Computed values

DFT-LDA gives a (001) slab of Sn4Ge3 [C2/m] (18.5-Å-thick slab) a DOS near EF (about ±0.2 eV) of 0.494 states/eV per atom.
optB88-vdW gives TiCrO4 [Cmmm] a DOS near EF (about ±0.2 eV) of 0.267 states/eV per atom, a spin polarization near the Fermi level of 100 % and a max. atomic spin moment ms of 1.968 μB.
revPBE predicts that the (101) surface of CsMn2P2 [I4/mmm] (10.9 Å film) has a DOS near EF (about ±0.2 eV) of 0.536 states/eV per atom, a spin polarization near the Fermi level of -43.31 % and a max. atomic spin moment ms of 3.127 μB.
DFT (PBE) predicts that a (001) surface slab of ScAu2 (~13 Å thick, outermost Au replaced by Li) (remark: doubtful) has a DOS near EF (about ±0.2 eV) of 0.522 states/eV per atom.
DFT (PBEsol) gives a (10-10) slab of NiAuSn2 [P-3m1] (10.9-Å-thick slab) a DOS near EF (about ±0.2 eV) of 0.611 states/eV per atom.
LDA (VWN) predicts that D0a TaNi3 has a DOS near EF (about ±0.2 eV) of 0.619 states/eV per atom.
DFT (PBE) predicts that a (0001) slab of PbTi3 [P6_3/mmc] (7.0-Å-thick slab) has a DOS near EF (about ±0.2 eV) of 1.981 states/eV per atom.
r2SCAN meta-GGA predicts that a (10-10) slab of Mo3CrN4 [P-3m1] (7.4-Å-thick slab) (remark: doubtful) has a DOS near EF (about ±0.2 eV) of 0.659 states/eV per atom.
DFT (PBE) gives Ti2IrCo2Al [Amm2] a DOS near EF (about ±0.2 eV) of 0.742 states/eV per atom.
DFT (PBEsol) predicts that a (100) slab of Hf2Zr3N5 [C2/m] (18.5-Å-thick slab) has a DOS near EF (about ±0.2 eV) of 0.350 states/eV per atom.
WC predicts that η2-AlCu [C2/m] has a DOS near EF (about ±0.2 eV) of 0.212 states/eV per atom.
DFT (PBEsol) gives the (100) surface of TaMnGe4 [C2/m] (8.2 Å film) a DOS near EF (about ±0.2 eV) of 0.672 states/eV per atom, a spin polarization near the Fermi level of 2.54 % and a max. atomic spin moment ms of 1.749 μB.